Calculated properties

| crystal | space group | case | functional | remark | mean electron mass [m_e] | observed |
|---|---|---|---|---|---|---|
| MgB2Cl8 | P-3m1 | - | r2SCAN+D3(BJ) | - | 0.68 | - |
| LaLuAl2O6 | Imm2 | -0.5% biaxial strain parallel to (100) | GGA-PBEsol | - | 0.83 | - |
| Sr2ZrPbO6 | Amm2 | - | GGA-PBEsol | - | 0.27 | - |
| KLiH2S2 | P-4m2 | under an applied pressure of 16 GPa | BLYP | - | 0.27 | - |
| SiO2 | Ima2 | -0.8% biaxial strain parallel to (001) | GGA-PBE | - | 1.29 | SiO2 (amorphous): electron mass = 0.5 m_e (film, tunnelling effective mass, thermally grown thin oxide, Fowler-Nordheim tunnelling) |
| Zn2AsI | R3m | - | GGA-PBEsol | doubtful: the gap is so narrow that the bands may be inverted | 0.08 | - |
| Ga3AlIn2N6 | P31m | uniaxial strain ∥ [1-100]: +3% | GGA-PBEsol | - | 0.13 | - |
| Li4AgCl5 | R-3m | uniaxial strain ∥ [11-20]: +1% | GGA-PBE | - | 0.71 | - |
| Y2Sc3Al2InN8 | Pmm2 | - | GGA-PBE | - | 0.33 | - |
| Ca2GeO4 | Pbam | - | BLYP | - | 0.40 | - |
| NdOBr | Cmme | +1.5% uniaxial strain along [100] | r²SCAN | doubtful | 6.66 | - |
| wurtzite MgO | P63mc | +2% biaxial strain parallel to (11-20) | LDA | - | 0.34 | - |
| Hf3ZrO8 | P-42m | - | GLLB-SC | - | 1.17 | - |
| SnSiO4 | R-3m | - | GGA-PBEsol | - | 0.56 | - |
| As2SeTe2 | R3m | - | MS2 | doubtful: the gap is so narrow that the bands may be inverted | 0.06 | - |
| Zr3N2O3 | Cmc21 | -0.75% biaxial strain parallel to (001) | AM05 | - | 1.11 | - |